* Al3InP2Sb2(010) surface (space group Cm, #8), 8.4 Å thick: PBE mean distance to the closest neighbouring atom 2.465 Å, height difference between the highest and lowest nuclei in the film 7.293 Å, shortest nearest-neighbor distance 2.329 Å
* LuYO3 (space group Cm): MACE-MPA-0 (machine-learned potential) atomic volume 13.6 Å3/atom
* SrZn2P2 (space group P-3m1, #164), point defect Cu_Zn, 1 of 12 replaced: AM05 ΔE_sub 0.72 eV
* Mg3Cd3S3Te2Se (space group P31m, #157): LDA (remark: doubtful: it includes the strain energy of another functional's geometry) mixing energy relative to MgCdSTe and MgCdSSe in the P3m1 structure -1.716 meV per atom
* ZrN (space group P63/mmc), (10-10) surface, 8.2 Å film: PBEsol WF 4.01 eV [observed: ZrN (Fm-3m): work function = 3.9 eV]
* ordered Sc0.6Al0.4N (space group R-3m, #166), point defect V_Al×, 40-atom supercell, referenced to the pure elements: SevenNet-l3i5 (machine-learned potential) defect formation enthalpy ΔHf 6.84 eV
* FeNiB (space group Ima2, #46): r2SCAN density of states within about 0.2 eV of the Fermi energy 0.529 states/eV per atom, spin polarization P close to the Fermi level -58.37 %, highest spin magnetic moment among all atomic sites 2.369 μ_B
* AlPO4(100) surface (space group I-4, #82), 5.1 Å thick: HSE06@PBE calculated smallest direct gap 7.575 eV
* Ti3VSi8 (space group C222, #21), point defect Ta_Ti (site 2 of 2), 1 of 6 replaced: PW91 density of states within about 0.4 eV of the Fermi energy 0.313 states/eV per atom
* MoC, (10-10) film, about 8 Å thick, with As for the outermost C: PBE density of states within about 0.2 eV of the Fermi energy 0.734 states/eV per atom
* GaAlAsSb(11-20) surface (space group R3m, #160), 4.2 Å thick: PBE electron affinity 3.70 eV
* ordered Sn0.125Si0.875C (space group F-43m, #216), point defect H_i×, 32-atom supercell, referenced to the pure elements: MACE-MPA-0 (machine-learned potential) defect formation enthalpy ΔHf 1.75 eV
* Nb2W2CN3 (space group Pm, #6): r2SCAN density of states within about 0.4 eV of the Fermi energy 0.218 states/eV per atom
* SrCaAl2O6 (space group P4/mmm, #123), point defect V_O× (site 1 of 2), supercell size: 30 atoms: PBE average nearest-neighbor outward relaxation at the defect site 0.133 Å, greatest distance moved by any host atom 0.228 Å
* NaSnN(11-20) surface (space group P6_3mc, #186), 10.0 Å thick: r2SCAN+D3(BJ) ionization potential 3.58 eV
* ordered Ta0.25Nb0.75N (space group P-6m2, #187), point defect H_i×, 24-atom supercell, referenced to the pure elements: r2SCAN (remark: doubtful: it includes the strain energy of another functional's geometry) defect formation enthalpy ΔHf 0.95 eV
* diamond-cubic Ge, point defect V_Ge×, supercell size: 32 atoms: GFN1-xTB (tight binding) density of states within about 0.4 eV of the Fermi energy 0.296 states/eV per atom
* Fe (space group Fm-3m, #225): PBEsol (remark: doubtful) magnetic moment per atom 0.00 μB per atom [observed: Fe (bcc, Im-3m): saturation moment per atom = 2.2 μB (0 K)]
* M'-YTaO4 (space group P2/c), (010) surface, 5.4 Å film: LDA (remark: doubtful: it includes the strain energy of another functional's geometry) surface formation energy 0.96 J/m2
* ScNbP2Br2 (space group Pm, #6), atomically thin sheet, layer count 1: PET-OMAD-S+D3(BJ) (machine-learned potential) cleavage energy Ecl 0.63 J/m2
* NbMoS3Se (space group P3m1): PBE+D3(BJ) unit cell dimension a 3.258 Å, c 12.08 Å
* Si4CGe3(010) surface (space group Cm, #8), 3.7 Å thick: PBEsol electron affinity 4.45 eV
* B6C3SeS2, atomically thin sheet: r2SCAN+rVV10 (remark: doubtful) electron affinity 3.30 eV
* ZnS (space group Cm, #8), point defect P_S (site 1 of 5), 1 of 15 replaced: PBEsol unit cell dimension a 6.553 Å, b lattice parameter 3.781 Å, c 15.70 Å, average distance from the dopant site to its 4 nearest neighbors 2.295 Å, relative variation of the volume per atom 0.413 %